Task: estimate the a mean-field microkinetic model on r²SCAN+rVV10//rev-vdW-DF2 (worse than guessing on published processes) result for thermal ALD Mo on Mo(110), pulse sequence MoO₂Br₂ → 1,3-cyclohexadiene (doses: 10 Pa for 2 s then 100 Pa for 10 s, with 5 s purges, chd: 1,3-cyclohexadiene) (remark: this model missed its lab check; saturation is unsure, as dense layers rebuild the surface; no growth of Mo, with solid MoO2 favoured; that may be false, as this functional puts deposition too far uphill).
Answer: net Mo GPC at 400 °C 0.00 atoms/nm²